When O-deficient site (V_O) with added H close to the a-HfO₂/a-Al₂O₃ interface (0.9 Å into the amorphous HfO2 from interface 1) is calculated with hybrid DFT (HSE06) (remark: one site in one model; shallow levels aren't counted; the passivant doesn't stay bonded at the defect; includes a wider rearrangement of the stack; its depth differs with its charge), the stable charge with the Fermi level at the VBM of amorphous HfO2 is 3 e and the stable charge with the Fermi level at the CBM of amorphous HfO2 is -1 e.

When O-deficient site (V_O) with added H close to the a-HfO₂/a-SiO₂ interface (5.5 Å into the amorphous HfO2 from interface 1) is calculated with DFT (r2SCAN) (remark: one site in one model; shallow levels aren't counted; the passivant doesn't stay bonded at the defect), the stable charge with the Fermi level at the VBM of amorphous HfO2 is 3 e and the stable charge with the Fermi level at the CBM of amorphous HfO2 is 1 e.